Computed values

| compound | symmetry | functional | electron effective mass [m_e] |
|---|---|---|---|
| Tl3Nd2PmSe6 | C2/m | r2SCAN+rVV10 | 0.71 |
| MgFe2Mo2O8Cl2 | No. 12 | r2SCAN+U | 2.90 |
| Rb4Ca3Cl10 | No. 139 | r2SCAN+rVV10 | 0.47 |
| C19H13ClO2 | P21 | r2SCAN+rVV10 | 16.00 |